DFT results

crystal	symmetry	case	theory	work function [eV]	measured
CaBi2	Cmcm	(001) surface, 4.5 Å film	DFT (PBEsol)	3.70	-
VRuSi	F-43m	(110) surface, 8.0 Å film	DFT (PBE)	3.85	-
InAuPdSn (112̄0) surface	P3m1	slab thickness = 4.2 Å	DFT (PBEsol)	4.34	-
TiTaSi2	R-3m	(11-20) surface, 5.4 Å film	optB86b-vdW	4.62	-
WAs2	C2/m	(100) surface, 11.9 Å film	DFT (PBE)	4.54	-
TiAl (titanium monoaluminide)	P3̄m1	(101̄0) facet, slab thickness = 5.1 Å	DFT (PBE)	4.17	-
CoB	Pnma	(001) surface, 7.8 Å film	DFT (PBE)	5.09	-
Hf₃CN₂ (101̄0) surface	P3̄m1	slab thickness = 8.4 Å	DFT (PBE)	3.84	-
Mo₂CoS₄ (100) surface	C2/m	slab thickness = 11.3 Å	DFT (PBE)	3.83	-
CuO (copper monoxide)	P4₂/mmc	(101) facet, slab thickness = 10.1 Å	DFT-LDA	5.80	CuO (C2/c): work function = 5.34 eV (photoemission)
MnFeNi₂ (110) surface	P4/mmm	slab thickness = 7.4 Å	DFT (PBEsol)	4.11	-
LiVO₂ (112̄0) surface	R3̄m	slab thickness = 6.9 Å	DFT (r2SCAN)	3.29	-